DFT results

The band of the in-plane vibration of H bonded to three W (the lower in wavenumber of 2 such; 2 modes per cell) at the reacting site after the step aniline → NHPh* + H* (aniline dissociates at a bond to H) on bare W(110) (1.1 nm² cell) was studied in rev-vdW-DF2 (remark: not checked against measurements; the product may have lower forms), where its IR intensity per cell from the dynamic dipole normal to the surface equals 0.0 km/mol.

The band of the in-plane vibration of H bonded to three Ru (the higher in wavenumber of 2 such; 6 modes per cell) at the reacting site after the step SiH2* → SiH* + H* (earlier: SiH4 dissociates at its bond to H, then the fragment gives H to the face) on Ru(0001) (clean) (cell area 1.0 nm²) was studied in r2SCAN+rVV10 (remark: not checked against measurements; one H had left the Si atom beforehand, which the equation doesn't show; the product may have lower forms), where its IR intensity per cell from the dynamic dipole normal to the surface equals 0.9 km/mol.